compound; symmetry; system; functional; remark; surface energy [J/m²]
Ba2CaB2S6; C2/m; (100) surface, 9.9 Å film; r2SCAN; -; 0.53
(112̄0)-oriented hexagonal AlAuHf surface; P6₃/mmc; d_slab = 8.9 Å; SCAN+rVV10; doubtful: it includes the strain energy of another functional's geometry; 2.14
LaNiSb; P63/mmc; (11-20) surface, 4.4 Å film; PBEsol; -; 1.11
(100)-oriented tetragonal SnCrO₄ surface; I4̄m2; d_slab = 7.6 Å; MACE-MPA-0 (machine-learned potential); -; 0.72
RbK5P2; P3m1; (11-20) surface, 14.1 Å film; PBEsol; -; 0.25
(010)-oriented orthorhombic RuMo₂Nb₃ surface; Cmmm; d_slab = 6.7 Å; r2SCAN; -; 2.73
(010)-oriented monoclinic MoWZrN₂ surface; Cc; d_slab = 5.2 Å; TM; doubtful: it includes the strain energy of another functional's geometry; 2.59
(112̄0)-oriented trigonal Cu₂Ni₃Co surface; P3m1; d_slab = 7.4 Å; EAM (force field); -; 1.96
(112̄0)-oriented hexagonal Ni₂CoRu surface; P6̄m2; d_slab = 6.4 Å; WC; doubtful: it includes the strain energy of another functional's geometry; 3.05
U2Co2In; P4/mbm; (100) surface, 3.7 Å film; HSE06; doubtful: it includes the strain energy of another functional's geometry; 1.72
(110)-oriented tetragonal Ir₃Sc₂Y surface; P4/mmm; d_slab = 9.1 Å; PET-OMat-S (machine-learned potential); -; 1.55
(010)-oriented orthorhombic NiMo₂W₃ surface; Amm2; d_slab = 4.8 Å; HSE06; doubtful: it includes the strain energy of another functional's geometry; 3.48
(001)-oriented TiNiSi-type SnPdLa surface; -; d_slab = 11.9 Å; r2SCAN+SOC; doubtful: it includes the strain energy of another functional's geometry; 1.24
(110)-oriented tetragonal SnAuMg₂ surface; P4/mmm; d_slab = 13.8 Å; HSE03+SOC; doubtful: it includes the strain energy of another functional's geometry; 0.64
(100)-oriented monoclinic Tl₃Cs₂Cl₅ surface; C2/m; d_slab = 20.0 Å; HISS; doubtful: it includes the strain energy of another functional's geometry; 0.19
(110)-oriented cubic IrSc₂Mg surface; Fm3̄m; d_slab = 9.4 Å; PBEsol; -; 1.32
(010)-oriented orthorhombic Zn₂CdTe₃ surface; Imm2; d_slab = 13.2 Å; vdW-DF2; doubtful: it includes the strain energy of another functional's geometry; 0.26
(101)-oriented tetragonal Fe₅Ta₄Sc surface; P4/mmm; d_slab = 8.9 Å; HISS; doubtful: it includes the strain energy of another functional's geometry; 2.55
(010)-oriented monoclinic Pb₃S₂Te surface; C2/c; d_slab = 6.5 Å; BLYP; doubtful: it includes the strain energy of another functional's geometry; 0.28
(100)-oriented orthorhombic RhTaSi surface; Pnma; d_slab = 9.5 Å; LDA; doubtful: it includes the strain energy of another functional's geometry; 3.41
(001)-oriented tetragonal NiZrSi surface; I4/mmm; d_slab = 12.9 Å; r2SCAN; -; 1.83
(110)-oriented cubic Pt₂YMg surface; Fm3̄m; d_slab = 4.7 Å; r2SCAN+SOC; -; 1.05
(100)-oriented tetragonal SnZnCs₂Te₄ surface; I4̄2m; d_slab = 9.0 Å; PBEsol; -; 0.18
(001)-oriented orthorhombic CdNaAs surface; Pnma; d_slab = 12.0 Å; PET-MAD-S 1.6 (machine-learned potential); -; 0.53